ordered Mg₀.₈₇₅Cd₀.₁₂₅O (space group #65), at the lattice parameters of Mg₇ZnO₈
functional: GGA-PBEsol
computed smallest direct gap: 3.727 eV